Computed values

r2SCAN+rVV10 run on AuBa2Bi (space group Fm-3m) finished: highest phonon frequency = 111 cm-1, highest longitudinal phonon frequency at gamma = 107 cm-1, mean phonon frequency = 61 cm-1, Debye temperature of the mean phonon frequency = 117 K, widest phonon gap = 0 cm-1, zero point energy = 11.4 meV/atom
r2SCAN run on m-B3Ni4 finished: highest phonon frequency = 734 cm-1, mean phonon frequency = 350 cm-1, Debye temperature of the mean phonon frequency = 672 K, widest phonon gap = 76 cm-1, zero point energy = 65.2 meV/atom, isochoric specific heat at 298 K = 0.505 J/(g K)
r2SCAN run on YIrSn (space group Pnma) finished: highest phonon frequency = 198 cm-1, mean phonon frequency = 125 cm-1, Debye temperature of the mean phonon frequency = 240 K, widest phonon gap = 0 cm-1, zero point energy = 23.2 meV/atom, isochoric specific heat at 298 K = 0.181 J/(g K)
r2SCAN run on CuAl2O4 (copper aluminate) (space group Cm) (remark: may be too low, without LO-TO splitting) finished: highest phonon frequency = 770 cm-1